DFT results

When the Mg$_{\mathrm{i}}$ (q = 0) defect in CaMgC$_4$ (Cm) (pure-element reservoirs, 24-atom supercell) is calculated with PBE, the defect formation enthalpy ΔH$_f$ is 1.59 eV.
We ran WC on a neutral N vacancy (site 4 of 4) in Al2TaNbN4O2 (P1) (30-atom cell, from the pure elements) (remark: doubtful: it includes the strain energy of another functional's geometry) and found that its defect formation enthalpy ΔH$_f$ is 4.54 eV.
When the C$_{\mathrm{i}}$ (q = 0) defect in SnSi$_5$C$_6$ (Cm) (pure-element reservoirs, 24-atom supercell) is calculated with PW91 (remark: doubtful: it includes the strain energy of another functional's geometry), the defect formation enthalpy ΔH$_f$ is 5.36 eV.
We ran MACE-MPA-0+D3(BJ) (machine-learned potential) on the V$_{\mathrm{S}}$ (q = 0) defect (site 2 of 4) in MgS (P6$_3$mc) (supercell size: 48 atoms, chemical potential limit: Mg-rich) and found that its defect formation enthalpy ΔH$_f$ is 1.79 eV.